DFT results

## K2NaAuO (space group P4/mmm)
WC results
directional harmonic mean hole mass ⟨1/mh*⟩⁻¹: 1.589 mₑ

## Ta2Fe2MoNi (space group C2/m)
PBEsol results
mean atomic volume: 13.4 Å³/atom

## KLi6AsO6 (space group R-3m, rhombohedral)
PBEsol results
C13: 48.74 GPa
C33: 210.3 GPa
C44: 65.97 GPa
ν (Hill average): 0.253
longitudinal sound velocity vl (polycrystalline): 7.414 km/s
polycrystalline transverse sound velocity: 4.266 km/s

## LiIrSSe (space group R3m)
HSE06 results
mean atomic volume: 20.9 Å³/atom